We ran rev-vdW-DF2//r2SCAN+rVV10 on the reaction O-[C4H12NSi]* + Hf(OiPr)4 → O-Hf(OiPr)3* + [C4H12NSi]OiPr (Hf(OiPr)4 = tetraisopropoxohafnium) at a full inhibitor layer of bis(dimethylamino)dimethylsilane (bound by SiMe2(NMe2)2 + H* → SiC4H12N* + C2H7N; 2.1 per nm²), less one molecule per cell, on a-SiO$_{2}$ (4.1 OH/nm²) (cell footprint 1.45 nm²) (remark: not checked against measurements; an unconfirmed saddle; crowded by its periodic images; one patch of a glass that a learned potential made; the reference layer relaxed to a lower form; the slab has a lower form) and found that its activation barrier from the adsorbed state is 1.76 eV.